Computed values

crystal; symmetry; system; theory; remark; formation enthalpy [eV]
Zr2V3Pt; P63/mmc, #194; v(V)^{0}, 36-atom cell, μi = μi(pure element); HSE06; doubtful: it includes the strain energy of another functional's geometry; 2.63
Sc2Hf2N3; P-1, #2; V(Hf)^{0}, 28-atom cell, μi = μi(pure element); HSE06; doubtful: it includes the strain energy of another functional's geometry; 3.43
Y3VPd12; P4/mmm; neutral Pd vacancy (site 5 of 5), 32-atom cell, from the pure elements; PBEsol; -; 1.90
Sb4SSeTe4; -; V(Sb)^{0} (site 2 of 4) in a sheet, 20-atom cell, μi = μi(pure element); PET-OMat-S (machine-learned potential); -; 1.63
BaIrNiAs2; I-4m2, #119; Ni(i)^{0}, 25-atom cell, μi = μi(pure element); vdW-DF-C09; doubtful: it includes the strain energy of another functional's geometry; 1.03
IrAsTe; P21/c; neutral Ir interstitial, 24-atom cell, from the pure elements; LAK; doubtful: it includes the strain energy of another functional's geometry; 3.86
ScNbPt2Sn2; Pmn21, #31; Sn(Pt)^{0} (next to 1 Nb, 3 Sc and 4 Sn), 24-atom cell, μi = μi(pure element); HSE06; doubtful: it includes the strain energy of another functional's geometry; 6.11
BN; F-43m, #216; V(B)^{0}, 54-atom cell, B-rich growth conditions; PBEsol; doubtful; 8.04
GaAlSSe2; Cc; neutral Al vacancy, 30-atom cell, from the pure elements; HSE06; -; 4.97
ZrNbAlC; P-6m2; neutral C vacancy, 32-atom cell, from the pure elements; mBEEF; doubtful: it includes the strain energy of another functional's geometry; 3.24
In6GaAlP8; R3m, #160; V(In)^{0} (site 5 of 6), 48-atom cell, μi = μi(pure element); LDA; doubtful: it includes the strain energy of another functional's geometry; 4.32
HfTi4Se5Te5; P3m1; neutral Ti vacancy (site 2 of 4), 45-atom cell, from the pure elements; r²SCAN+D3(BJ); -; 6.67
CaPt4P2; P42/mnm, #136; Ca(Pt)^{0}, 28-atom cell, μi = μi(pure element); r2SCAN; -; -0.92
LaPd7; Fm-3m, #225; La(i)^{0}, 32-atom cell, Pd-rich growth conditions; BEEF-vdW; doubtful: it includes the strain energy of another functional's geometry; 7.17
HfTi2VO8; Cm; neutral O vacancy (site 8 of 8), 36-atom cell, from the pure elements; HSE06; -; 2.91
Ga5Al2Sb7; P1, #1; Sb(Ga)^{0} (site 2 of 3), 28-atom cell, μi = μi(pure element); SevenNet-0+D3(BJ) (machine-learned potential); -; 0.99
TiTaIr2Co4; Pmm2, #25; Co(Ti)^{0}, 32-atom cell, μi = μi(pure element); MACE-MPA-0 (machine-learned potential); -; 2.49
Ba2AgZn4Al3; P-4m2, #115; V(Ag)^{0}, 40-atom cell, μi = μi(pure element); r2SCAN; -; 0.72
Pt9Cu3B5; P-62m, #189; V(Cu)^{0}, 34-atom cell, μi = μi(pure element); HSE06; doubtful: it includes the strain energy of another functional's geometry; 0.64
ordered Zr0.75Ti0.25As; P3m1, #156; V(Zr)^{0} (site 3 of 3), 32-atom cell, μi = μi(pure element); r²SCAN+SOC; doubtful: it includes the strain energy of another functional's geometry; 3.06
Cs2Cd2AsBi; P4mm, #99; V(As)^{0}, 24-atom cell, μi = μi(pure element); r2SCAN; -; 2.34
NiSn2; Fm-3m, #225; Sn(i)^{0}, 24-atom cell, Sn-rich growth conditions; SevenNet-l3i5 (machine-learned potential); -; 2.69
InAlAsSb; Pmn21, #31; V(As)^{0}, 32-atom cell, μi = μi(pure element); r²SCAN+D4; doubtful: it includes the strain energy of another functional's geometry; 3.26
LaPtAs; P63/mmc, #194; Pt(As)^{0}, 36-atom cell, μi = μi(pure element); PBEsol; -; 1.33